Q: What does rVV10 give for ordered InSe0.75S0.25 [R3m] (P = 0.5 GPa)?
A: The lowest q = 0 optical phonon frequency ν_opt (minus sign if imaginary) is 21.80 cm⁻¹.

Q: What does OFR2 give for Nb3Mo [Cmcm]?
A: The D(E) averaged from about 0.2 eV below to about 0.2 eV above EF is 1.054 states/eV per atom.

Q: What does PET-OMAD-S+D3(BJ) (machine-learned potential) give for GePTe3 [R-3] (+3% biaxial strain in the (0001) plane, other dimensions held) (remark: without LO-TO splitting)?
A: The highest-frequency Γ mode without LO–TO splitting is 275 cm⁻¹.

Q: What does MS-PBEl give for Zr3CuAu2Ga3Sn3 [P-1] ((010)-plane biaxial strain: -1%)?
A: The D(E) averaged from about 0.4 eV below to about 0.4 eV above EF is 0.403 states/eV per atom.

Task: estimate the MS0 result for Pb2HgSnS4 [Pmm2] (remark: doubtful: it includes the strain energy of another functional's geometry).
Answer: enthalpy of formation -0.3 eV atom⁻¹

Q: What does rev-vdW-DF2 give for SiBiSe3 [R-3]?
A: The lowest q = 0 optical phonon frequency ν_opt (minus sign if imaginary) is 31.17 cm⁻¹.

Task: estimate the PET-MAD-S 1.6 (machine-learned potential) result for MgGaAlSe2Te2 [C2] (remark: without LO-TO splitting).
Answer: highest-frequency Γ mode without LO–TO splitting 346 cm⁻¹

Q: What does r2SCAN give for CdZnGe2As4 [I-4] (remark: without LO-TO splitting)?
A: The highest-frequency Γ mode without LO–TO splitting is 267 cm⁻¹.